Simulation summary

Q: What does HSE give for TaSiGe (space group P3112)?
A: The speed of sound (shear waves, polycrystal) is 3.675 km/s and the Debye temperature ΘD from the average sound velocity is 488.0 K.